Computed values

r2SCAN meta-GGA run on CoRh5Ir4 (space group P4/mmm, #123) finished: mean Bader basin volume V_Bader of Co = 10.5 Å^3, mean Bader basin volume V_Bader of Rh = 13.4 Å^3, mean Bader basin volume V_Bader of Ir = 14.9 Å^3
r2SCAN meta-GGA run on Sc4PtIn3 (space group P4/mmm) finished: mean Bader basin volume V_Bader of Sc = 12.7 Å^3, mean Bader basin volume V_Bader of Pt = 26.9 Å^3, mean Bader basin volume V_Bader of In = 30.9 Å^3
r2SCAN meta-GGA run on LiBaAgAs2 (space group I-4m2, #119) finished: mean Bader basin volume V_Bader of Li = 3.8 Å^3, mean Bader basin volume V_Bader of Ba = 26.6 Å^3, mean Bader basin volume V_Bader of Ag = 22.5 Å^3, mean Bader basin volume V_Bader of As = 30.4 Å^3
r2SCAN+U run on BiCuF5 (space group C2/c) finished: mean Bader basin volume V_Bader of Bi = 17.0 Å^3, mean Bader basin volume V_Bader of Cu = 9.3 Å^3, mean Bader basin volume V_Bader of F = 15.9 Å^3
r2SCAN meta-GGA run on LaAcN2 (space group R-3m, #166) finished: mean Bader basin volume V_Bader of La = 20.4 Å^3, mean Bader basin volume V_Bader of Ac = 23.1 Å^3, mean Bader basin volume V_Bader of N = 18.0 Å^3
r2SCAN+rVV10 run on C12H24CdCl6N4O2 (space group P-1) finished: mean Bader basin volume V_Bader of N = 12.9 Å^3, mean Bader basin volume V_Bader of H = 4.0 Å^3, mean Bader basin volume V_Bader of Cd = 15.9 Å^3, mean Bader basin volume V_Bader of C = 10.0 Å^3, mean Bader basin volume V_Bader of O = 18.8 Å^3, mean Bader basin volume V_Bader of Cl = 31.4 Å^3
r2SCAN+rVV10 run on RbTlAl2Cl8 (space group R-3, #148) finished: mean Bader basin volume V_Bader of Rb = 28.8 Å^3, mean Bader basin volume V_Bader of Tl = 33.3 Å^3, mean Bader basin volume V_Bader of Al = 4.5 Å^3, mean Bader basin volume V_Bader of Cl = 34.4 Å^3
r2SCAN+rVV10 run on Ba4GeP4 (space group P42/nmc, #137) finished: mean Bader basin volume V_Bader of Ba = 29.2 Å^3, mean Bader basin volume V_Bader of Ge = 15.4 Å^3, mean Bader basin volume V_Bader of P = 37.2 Å^3